| compound | space group | method | atomic volume [Å^3/atom] |
|---|---|---|---|
| strontium titanium tin oxide (Sr2TiSnO6) | P4/mmm, tetragonal | r²SCAN | 12.7 |